{"formula": "Hf3TiSe8", "case": "Cl substituting for Se (site 1 of 4) in a sheet, 1 in 24", "xc": "DFT (PBEsol)", "unit-cell parameter a [angstrom]": 3.652, "cell parameter along the b axis [angstrom]": 12.64, "vertical height h between the lowest and highest atoms [angstrom]": 3.261, "average distance from the dopant site to its 3 nearest neighbors [angstrom]": 2.631, "ΔA_atom/A_atom [%]": -0.209}
{"formula": "ZrTiN2", "sg": "P-6m2", "case": "neutral Zr vacancy, 36-atom cell, from the pure elements", "xc": "DFT (PBE)", "remark": "doubtful: it includes the strain energy of another functional's geometry", "formation energy [eV]": 3.39}
{"formula": "LaYAl2O6", "sg": "#155", "case": "Ti on the Y site, 1 in 4", "xc": "DFT (PBE)", "unit-cell parameter a [angstrom]": 5.341, "cell parameter along the c axis [angstrom]": 13.03, "average distance from the dopant site to its 3 nearest neighbors [angstrom]": 2.060, "ΔV/V (per-atom volumes) [%]": -0.557}
{"formula": "HgCd2S2Se", "sg": "#156", "case": "Ga on the Cd site (next to 1 S and 3 Se), 1 in 8", "xc": "DFT (PBE)", "calculated maximum gap around the Fermi energy [eV]": 0.270, "calculated electronic gap between occupied and empty levels [eV]": 0.000}
{"formula": "LaZn2InAs(100)", "sg": "#129", "case": "7.1 Å film", "xc": "DFT (PBE)", "work function Φ [eV]": 3.92}
{"formula": "r-BN", "sg": "R3m", "case": "sheet, 2 layers", "xc": "DFT (PBEsol)", "direction-averaged hole mass mh (harmonic mean) [mₑ]": 1.273}
{"formula": "AuTl2", "sg": "I4/mcm", "xc": "PW91", "density of states within about 0.4 eV of the Fermi energy [states/eV per atom]": 0.431}
{"formula": "matlockite-type BaFCl", "sg": "P4/nmm", "case": "neutral H interstitial, 24-atom cell", "xc": "PBE+D3(BJ)", "net spin magnetic moment per cell [Bohr magnetons]": 1, "largest local spin magnetic moment μ_spin [Bohr magnetons]": 0.847}
{"formula": "Cs4Bi3Cl3", "sg": "#8", "xc": "DFT (PBEsol)", "remark": "doubtful", "density of states within about 0.4 eV of the Fermi energy [states/eV per atom]": 0.552}
{"formula": "SnGeSe4", "sg": "#10", "case": "Sb on the Se site (next to 2 Ge and 1 Sn), 1 in 16", "xc": "rev-vdW-DF2", "ΔE_sub [eV]": 0.13}
{"formula": "calcite-type aluminium orthoborate", "case": "Zn on the B site, 1 in 8", "xc": "mBJ", "net spin magnetic moment per cell [Bohr magnetons]": 1, "largest local spin magnetic moment μ_spin [Bohr magnetons]": 0.228}
{"formula": "aluminium monoxycarbide(11-20)", "sg": "#187", "case": "3.4 Å film", "xc": "DFT-LDA", "mean nearest-neighbour (NN) spacing [angstrom]": 1.887, "separation of the film's two opposite outermost atomic planes [angstrom]": 2.349, "minimum nearest-neighbour distance [angstrom]": 1.855}
{"formula": "AlGaPSb", "sg": "Pm", "xc": "PBE+D3", "cell volume per atom [A^3/atom]": 24.9}
{"formula": "Ir2Pt2GeSi3", "sg": "#6", "case": "As on the Si site (site 2 of 3), 16.7% As", "xc": "r2SCAN meta-GGA", "unit-cell parameter a [angstrom]": 5.486, "cell parameter along the b axis [angstrom]": 3.660, "cell parameter along the c axis [angstrom]": 6.065, "average distance from the dopant site to its 8 nearest neighbors [angstrom]": 2.635, "ΔV/V (per-atom volumes) [%]": 1.483}
{"formula": "AuGaTe2(11-20)", "sg": "#156", "case": "8.8 Å film", "xc": "DFT (PBEsol)", "valence band maximum below the vacuum level [eV]": 4.94}
{"formula": "rhombohedral LN", "sg": "#161", "xc": "PET-OMat-S (machine-learned potential)", "elastic stiffness coefficient c44 [GPa]": 46.15, "νH": 0.279, "aggregate compressional wave velocity VP [km/s]": 6.347, "vt (polycrystal) [km/s]": 3.516, "elastic Debye temperature θD [K]": 523.5, "measured": "C44 = 60.1 GPa (trigonal, single crystal, 293 K, ultrasonic), Poisson's ratio = 0.258 (trigonal, single crystal, 293 K, Hill average of single-crystal constants, adiabatic, resonance), longitudinal speed of sound = 6.57 km/s (acoustic velocity for backward Brillouin scattering), transverse speed of sound = 3600 m/s (single crystal, quasi-shear wave, about 5 deg from Z axis in Y-Z plane), Debye temperature = 560 K (calorimetric, approximate; same value from elastic constants)"}
{"formula": "Bi2Sb4Se6Te3", "case": "2D slab", "xc": "DFT-LDA", "valence band maximum below the vacuum level [eV]": 5.91}
{"formula": "SnGeSi2O8", "sg": "#1", "case": "B on the Si site (site 2 of 2), 1 in 4", "xc": "r2SCAN meta-GGA", "remark": "doubtful", "ΔE_sub [eV]": 4.09}
{"formula": "hafnium chloronitride", "sg": "#59", "case": "2D slab, 2 layers", "xc": "PET-MAD-S 1.6+D3(BJ) (machine-learned potential)", "cleavage energy Ecl [J/m^2]": 0.23}
{"formula": "ZrCuInBi(100)", "sg": "#129", "case": "6.3 Å film", "xc": "PW91", "remark": "doubtful: it includes the strain energy of another functional's geometry", "specific surface energy [J/m^2]": 0.83}
{"formula": "FeCo2Ni2", "sg": "#12", "xc": "MEAM (force field)", "B0 [GPa]": 203}
{"formula": "corundum-type Ti2O3", "sg": "R-3c", "xc": "DFT (PBE)", "unit-cell parameter a [angstrom]": 5.100, "cell parameter along the c axis [angstrom]": 14.01, "measured": "a = 5.149, c = 13.642 Å (corundum, 298 K)"}
{"formula": "Sn2GeSeTe2(11-20)", "sg": "#156", "case": "4.3 Å film", "xc": "DFT (PBE)", "specific surface energy [J/m^2]": 0.15}
{"formula": "Mn9Cu3CN2", "sg": "P-3m1", "xc": "AM05", "net spin moment [μB per atom]": 1.20}